First-principles data

r2SCAN+rVV10 with HSE06 band edges gives S vacancy in 3R-MoS2 (R3m) (site 3a at 0 0 0.42) a ZPL energy for hole capture by the -1 charge state of 0.94 eV, a lattice reorganization energy λ (h⁺ capture, initial q = -1) of 0.08 eV, a peak photon energy emitted if hole capture by the -1 charge state is radiative of 0.87 eV and a PL band width W(300 K) for hole capture by the -1 state of 0.15 eV.